Computed values

PtCo<sub>5</sub>Mn<sub>6</sub> [#71], neutral vacancy on the Mn sublattice (next to 7 Co, 6 Mn and 1 Pt), 24-atom cell by GGA-PBEsol -> density of states within about 0.4 eV of the Fermi energy 0.923 states/eV per atom, spin polarization near the Fermi level 58.88 %, total magnetic moment per cell 43.72 μ_B, highest spin moment of any atom 2.889 μ_B
GeHfO<sub>3</sub> [#160], (11-20) surface plane, 8.6 Å film by sX-LDA -> calculated minimum direct band gap 3.661 eV
Cu<sub>2</sub>Au<sub>3</sub>, thin (001)-oriented layer, about 13 Å thick ({111} on the underlying tetragonal axes), with Pd for the outermost Au by HSE -> calculated band gap 0.00 eV
SrZrAs2O8 [C2/m], Sn substituting for As, 1 in 6 by DD-r²SCANH -> calculated highest occupied to lowest unoccupied eigenvalue gap 4.697 eV, total magnetic moment per cell 1 μ_B, highest spin moment of any atom 0.819 μ_B
geikielite (magnesium metatitanate), Cd replacing Ti, 25% Cd by DFT-LDA -> total magnetic moment per cell 2 μ_B, highest spin moment of any atom 0.542 μ_B
AgAuK<sub>2</sub>O<sub>4</sub> [#38], (010) surface plane, 6.4 Å film by HSE -> E<sub>vac</sub> − E<sub>VBM</sub> 4.92 eV
MnMg<sub>3</sub>N<sub>3</sub> [#147], neutral vacancy on the N sublattice, 42-atom cell, from the pure elements by GGA-PBEsol -> E<sub>form</sub> 2.80 eV
ThLi<sub>2</sub>K<sub>2</sub>S<sub>4</sub> [#12], Ca replacing K, 1 in 8 by r²SCAN+rVV10 (remark: doubtful: the moment doesn't fit the electron count, so bands are partly filled on this k-mesh) -> total magnetic moment per cell 0.556 μ_B, highest spin moment of any atom 0.097 μ_B
Mo<sub>2</sub>V [#139], (001) surface plane, 9.2 Å film by r²SCAN -> density of states within about 0.2 eV of the Fermi energy 1.545 states/eV per atom
WRh8 [I4/mmm] by GGA-PBEsol -> mean atomic volume 13.7 Å^3/atom
TiSn3S6Se2 [R-3m], neutral S vacancy, 24-atom cell by PBE0 -> calculated max. energy gap near E<sub>F</sub> 1.111 eV, calculated highest occupied to lowest unoccupied eigenvalue gap 1.111 eV
Ni<sub>3</sub>Fr<sub>2</sub>Te<sub>4</sub> [#69], (110) surface plane, 5.7 Å film by BEEF-vdW (remark: doubtful: it includes the strain energy of another functional's geometry) -> surface formation energy 0.44 J/m^2